Calculated properties

| Formula | Symmetry | System | Functional | Mean distance to the closest neighbouring atom [Å] | Slab thickness between the outermost nuclei [Å] | Minimum atomic pair distance r_min [Å] |
|---|---|---|---|---|---|---|
| Al3NAs2 | I-4m2 | (100) surface, 5.6 Å film | PBE | 2.168 | 4.574 | 1.891 |